Computed values

oxygen vacancy with 2 incorporated hydrogen atoms near the interface of amorphous Al<sub>2</sub>O<sub>3</sub> on amorphous InGaZn<sub>4</sub>O<sub>7</sub> (0.2 Å into the a-InGaZn<sub>4</sub>O<sub>7</sub> from interface 2) was studied in r2SCAN meta-GGA (remark: one site in one model; the passivant doesn't stay bonded at the defect; includes a wider rearrangement of the stack; the same calculation in HSE06 missed its lab check), where its (+4/+2) charge transition level above the a-InGaZn<sub>4</sub>O<sub>7</sub> VBM equals 1.24 eV.